Formula  Space group  Case  Theory  Remark  Result
BN  F-43m  C on B's site next to a vacancy of B, charge -1, spin 1/2, about Cs symmetry, nucleus: N with 4 B at 1.56 to 1.59 Å, 2.44 Å from the atom with the most spin, mean of 2 alike  r²SCAN on HSE06 geometries  -  quadrupole coupling eQVzz/h of ¹⁴N 0.11 MHz; net spin on the atom (in its Voronoi cell) 0.040 electrons
wurtzite AlN  P63mc  Pt on Al's site, charge -1, spin 1, about Cs symmetry, nucleus: N with 3 Al at 1.82 to 1.85 Å and 1 Pt at 2.17 Å, 2.17 Å from the atom with the most spin, mean of 2 alike  r²SCAN on HSE06 geometries  -  quadrupole coupling eQVzz/h of ¹⁴N 2.17 MHz; net spin on the atom (in its Voronoi cell) 0.183 electrons
hexagonal gallium nitride  -  interstitial Au atom, charge +2, spin 1/2, about Cs symmetry, nucleus: N with 4 Ga at 1.92 to 1.95 Å, 2.91 Å from the atom with the most spin, mean of 2 alike  HSE  the sign means little, as η is near 1  quadrupole coupling eQVzz/h of ¹⁴N 0.45 MHz; field-gradient asymmetry η 0.98